Compound  System  Method  Remark  Result
slab of Ge(100)-(2×1) with one OH and one H bonded to every dimer, OH lining one side of the row and H the other  etch step (*Ge)2(*GeH)Ge(OH) + HF(g) → (*Ge)2(*GeH)GeF + H2O(g) (HF replacing OH), Ge centre, initial d(Ge–O) = 1.80 Å, d(Ge–Ge) = 2.44, 2.45, 2.52 Å, breaking the bond initially 1.80 Å long, 1.28 nm² cell  transition-state theory on rev-vdW-DF2//r²SCAN+rVV10  r2SCAN+rVV10 missed its lab check on barriers  log10(r/s⁻¹) for barrier crossing per vacant site from the gas at 1 Torr and 250 °C 4.4; log10(r/s⁻¹) for barrier crossing per vacant site from the gas at 1 Torr and 600 °C 3.4; log10 of the forward rate constant (s⁻¹) at 25 °C, starting from the adsorbed reactant 3.8; log10 of the forward rate constant (s⁻¹) at 250 °C, starting from the adsorbed reactant 7.3; log10 of the forward rate constant (s⁻¹) at 600 °C, starting from the adsorbed reactant 9.2
(101)-oriented alpha-cristobalite SiO2 with a silanol number of 4.9 OH/nm2 (all single silanols)  reaction O-Si(SiCl3)Cl2* + glycol → O-Si(SiCl3)Cl(OCH2CH2OH)* + HCl (co-reactant's ligand exchange; following O-H* + Si2Cl6 → O-Si(SiCl3)Cl2* + HCl; the grafted Si is bonded to one O of the surface; SiCl3 = trichlorosilyl), calculated in a cell of 1.63 square nanometers  transition-state theory on rev-vdW-DF2//r²SCAN+rVV10  r2SCAN+rVV10 missed its lab check on barriers; a higher saddle may lie on the way  log10(r/s⁻¹) per free site from the gas at 1 Torr and 100 °C 4.4; log10(r/s⁻¹) per free site from the gas at 1 Torr and 200 °C 3.1; log10(r/s⁻¹) per free site from the gas at 1 Torr and 300 °C 2.3; log10(r/s⁻¹) per free site from the gas at 1 Torr and 400 °C 1.7; log_10 k(100 °C) for barrier crossing by the adsorbed reactant (k in s⁻¹) 5.7; log_10 k(200 °C) for barrier crossing by the adsorbed reactant (k in s⁻¹) 7.1